Simulation summary

| formula | space group | theory | ΔH_f [eV atom⁻¹] |
|---|---|---|---|
| Hg2Cd3Se2Te3 | Cm | PET-OMAD-S (machine-learned potential) | -0.3 |